Calculated properties

glassy InGaZnO₄, O atom (bonded to 2 In, 1 Ga and 1 Zn; 3.25 Å from the defect) at interstitial H (charge +1; as a hydroxyl; nearest metals Ga at 2.5 Å, Zn at 2.5 Å, Zn at 2.7 Å, Ga at 2.7 Å and Ga at 2.8 Å) by HSE06 on r2SCAN geometries (remark: such values missed their lab check; a learned potential made the glass; includes a lasting rearrangement of the glass) → quadrupole coupling C_Q of ¹⁷O -2.45 MHz